Sr3Zr2O7 [I4/mmm], start: r²SCAN, carriers: electrons; G0W0@r2SCAN; electron effective mass m* from single-shot GW along the axis of smallest mass: 0.36 m₀; G₀W₀ conduction-band effective mass in the heavy-mass direction: 33.41 m₀; assured electron density-of-states effective mass (G0W0): 1.01 m₀; n-type Fermi surface complexity factor N_v*K* from G0W0: 2.6; assured electron complexity factor (G0W0): 2.6
KNa3Ga4Se6 [C2/m], start: r²SCAN, carriers: electrons; G0W0@r2SCAN; electron effective mass m* from single-shot GW along the axis of smallest mass: 0.22 m₀; G₀W₀ conduction-band effective mass in the heavy-mass direction: 0.34 m₀; assured electron density-of-states effective mass (G0W0): 0.24 m₀; n-type Fermi surface complexity factor N_v*K* from G0W0: 1; assured electron complexity factor (G0W0): 1
Mg2Ga2Se4S [P-3m1], start: r²SCAN, carriers: electrons; G0W0@r2SCAN; electron effective mass m* from single-shot GW along the axis of smallest mass: 0.15 m₀; G₀W₀ conduction-band effective mass in the heavy-mass direction: 0.32 m₀; assured electron density-of-states effective mass (G0W0): 0.18 m₀; n-type Fermi surface complexity factor N_v*K* from G0W0: 1; assured electron complexity factor (G0W0): 1